Calculated properties

Task: estimate the r²SCAN+SOC result for Te substituting for As (site 1 of 2) in Y4As3Sb [Cmmm] (1 in 12).
Answer: density of states within about 0.4 eV of the Fermi level 0.122 states/eV per atom

Q: What does r²SCAN+rVV10 give for a Fe-on-Ru substitution in Ru<sub>2</sub>Co<sub>3</sub>Cu<sub>5</sub> [P-6m2] (25% Fe substitution)?
A: The density of states within about 0.4 eV of the Fermi level is 0.659 states/eV per atom, the spin polarisation near the Fermi level is -19.25 %, the net spin moment of the cell is 12.97 μB and the largest spin moment on one atom is 2.933 μB.

Q: What does r²SCAN+rVV10 give for Mn<sub>6</sub>Al<sub>19</sub>Ga [Cm]?
A: The density of states within about 0.4 eV of the Fermi level is 0.390 states/eV per atom, the spin polarisation near the Fermi level is -14.45 % and the largest spin moment on one atom is 2.145 μB.

Q: What does MS-PBEl give for a Ta-on-Nb substitution in Ti<sub>2</sub>NbB<sub>4</sub> [Immm] (1 in every 5 substituted)?
A: The density of states within about 0.4 eV of the Fermi level is 0.290 states/eV per atom.